DFT results

formula, symmetry, case, functional, remark, result
tetragonal rutile SnO2, -, "Zn_Sn defect, net spin 2 μB at charge 0 and 1 μB at charge -1", HISS, the same atoms are lower as another defect; such values missed their lab check, emission width at 0 K (electron capture at charge 0) 0.54 eV
4H-SiC, #186, "complex of the C vacancy and a vanadium-on-Si substitution, on the hexagonal site of C and the quasi-cubic site of Si, net spin 0 μB at charge -1 and 1 μB at charge -2, in a metastable form at charge -1", HISS, may be a broken-symmetry spin state; such values missed their lab check, emission width at 0 K (electron capture at charge -1) 0.39 eV; emission width at 0 K (hole capture at charge -2) 0.41 eV
ZrHfO4, #7, "Au_Hf defect, net spin 0 μB at charge -3 and 1 μB at charge -4", HISS, it has rearranged away from the named sites; one charge is never the lowest (negative U); the host also self-traps holes; such values missed their lab check, emission width at 0 K (hole capture at charge -4) 0.48 eV
InP, -, "P_In defect, net spin 0 μB at charge +2 and 1 μB at charge +1", hybrid DFT (HSE06), such values missed their lab check, emission width at 0 K (hole capture at charge +1) 0.23 eV
beta-Si3N4, P63/m, "vacancy of N next to interstitial H, on the N site with 3 Si neighbours at a mean 1.74 Å, net spin 1 μB at charge -1 and 0 μB at charge -2, in a metastable form at charge -2", DD-r2SCAN, one charge is never the lowest (negative U); such values missed their lab check, emission width at 0 K (electron capture at charge -1) 0.64 eV; emission width at 0 K (hole capture at charge -2) 0.61 eV
cubic BN, -, "Fe_B defect, net spin 4 μB at charge +1 and 5 μB at charge 0, in a metastable form at charge +1", hybrid DFT (HSE06), a lower electronic state was found; such values missed their lab check, emission width at 0 K (electron capture at charge +1) 0.56 eV
sinoite (Si2N2O), -, "Bi_Si defect, net spin 0 μB at charge +1 and 1 μB at charge 0", hybrid DFT (HSE06), such values missed their lab check, emission width at 0 K (electron capture at charge +1) 0.53 eV; emission width at 0 K (hole capture at charge 0) 0.52 eV
C, Fd-3m, "Zn on C's site, net spin 3 μB at charge +1 and 2 μB at charge 0", DD-r2SCAN, the spin is unsure; such values missed their lab check, emission width at 0 K (electron capture at charge +1) 0.27 eV; emission width at 0 K (hole capture at charge 0) 0.28 eV